wurtzite BP, P = 8 GPa by PBE+D3(BJ) => electron effective mass 0.34 m0; vs measured: BP (zincblende, F-43m) at ambient pressure: electron mass = 0.67 m_e (300 K)
BAlN2 in P3m1 by LDA => electron effective mass 0.49 m0
CaF2 in Fm-3m, -3% biaxial strain in the (001) plane, other dimensions held by PBE+D3(BJ) => electron effective mass 0.56 m0
3C-GaP by GGA-PBEsol => electron effective mass 0.32 m0; vs measured: electron mass = 0.34 m_e (zincblende)